Task: estimate the DFT-r2SCAN result for SrMg₄Au (space group Pmma).
Answer: unscreened plasma energy of free electrons 4.40 eV, least unscreened plasma energy over polarisations 3.15 eV, lowest plasmon 9.54 eV, plasmonic quality −ε1/ε2 at 633 nm 0.96, sunlight absorbed by an opaque piece 27 % and daylight through a 10 nm film 27 %

Task: estimate the DFT-r2SCAN result for Sr₂ZnSbO₆ (space group R3̄).
Answer: unscreened plasma energy of free electrons 1.99 eV, least unscreened plasma energy over polarisations 1.92 eV, lowest plasmon 1.57 eV, width of clear window above plasmon 0.00 eV, sunlight absorbed by an opaque piece 76 % and daylight through a 10 nm film 95 %

Q: What does DFT-r2SCAN give for Ca3Rh (space group Pnma)?
A: The unscreened plasma energy of free electrons is 2.62 eV, the least unscreened plasma energy over polarisations is 2.32 eV, the lowest plasmon is 8.53 eV, the plasmonic quality −ε1/ε2 at 633 nm is 0.36, the sunlight absorbed by an opaque piece is 42 % and the daylight through a 10 nm film is 40 %.

Task: estimate the DFT-r2SCAN result for La₃Zn₉Al₂ (space group Immm).
Answer: unscreened plasma energy of free electrons 3.31 eV, least unscreened plasma energy over polarisations 2.48 eV, lowest plasmon 12.81 eV, plasmonic quality −ε1/ε2 at 633 nm 0.11, sunlight absorbed by an opaque piece 36 % and daylight through a 10 nm film 16 %

Q: What does r2SCAN+rVV10 give for Ba6RhAu (space group C2/m)?
A: The unscreened plasma energy of free electrons is 2.04 eV, the least unscreened plasma energy over polarisations is 1.59 eV, the lowest plasmon is 4.75 eV, the width of clear window above plasmon is 0.00 eV, the plasmonic quality −ε1/ε2 at 633 nm is 0.39 and the sunlight absorbed by an opaque piece is 47 %.

Task: estimate the DFT-r2SCAN result for VMo₂Al (space group P4₂/mmc).
Answer: unscreened plasma energy of free electrons 2.72 eV, least unscreened plasma energy over polarisations 2.49 eV, lowest plasmon 20.95 eV, sunlight absorbed by an opaque piece 38 %, daylight through a 10 nm film 14 % and width of hyperbolic range 0.00 eV

Q: What does r2SCAN+rVV10 give for CoTaTe₅ (space group Cmcm)?
A: The unscreened plasma energy of free electrons is 2.86 eV, the least unscreened plasma energy over polarisations is 1.91 eV, the lowest plasmon is 18.50 eV, the sunlight absorbed by an opaque piece is 54 %, the daylight through a 10 nm film is 34 % and the width of hyperbolic range is 0.00 eV.

Task: estimate the DFT-r2SCAN result for Ni₉Si₄B₂ (space group I4̄2m).
Answer: unscreened plasma energy of free electrons 3.02 eV, least unscreened plasma energy over polarisations 2.07 eV, lowest plasmon 21.40 eV, sunlight absorbed by an opaque piece 46 %, daylight through a 10 nm film 25 % and width of hyperbolic range 0.00 eV

Task: estimate the DFT-r2SCAN result for Sr2Pt5Si3 (space group Ibam).
Answer: unscreened plasma energy of free electrons 3.30 eV, least unscreened plasma energy over polarisations 2.15 eV, lowest plasmon 13.37 eV, plasmonic quality −ε1/ε2 at 633 nm 0.53, sunlight absorbed by an opaque piece 39 % and daylight through a 10 nm film 34 %

Task: estimate the DFT-r2SCAN result for CoPdZn₂ (space group P4/mmm).
Answer: unscreened plasma energy of free electrons 5.99 eV, least unscreened plasma energy over polarisations 5.70 eV, lowest plasmon 12.68 eV, plasmonic quality −ε1/ε2 at 633 nm 0.33, sunlight absorbed by an opaque piece 38 % and daylight through a 10 nm film 33 %

Task: estimate the DFT-r2SCAN result for MgIn2GaSn2 (space group Ibam).
Answer: unscreened plasma energy of free electrons 5.26 eV, least unscreened plasma energy over polarisations 3.95 eV, lowest plasmon 12.32 eV, plasmonic quality −ε1/ε2 at 633 nm 0.82, sunlight absorbed by an opaque piece 22 % and daylight through a 10 nm film 12 %

Q: What does DFT-r2SCAN give for Sc₂Pd₄In₃ (space group P3̄m1)?
A: The unscreened plasma energy of free electrons is 4.56 eV, the least unscreened plasma energy over polarisations is 3.69 eV, the lowest plasmon is 11.93 eV, the plasmonic quality −ε1/ε2 at 633 nm is 0.18, the sunlight absorbed by an opaque piece is 43 % and the daylight through a 10 nm film is 38 %.